Simulation summary

| formula | symmetry | method | electron band mass [m_e] |
|---|---|---|---|
| cubic UCsS<sub>3</sub> | No. 221 | r2SCAN+rVV10 | 3.70 |
| CdNpO2(TeO3)2 | C2/m | r2SCAN+rVV10 | 4.50 |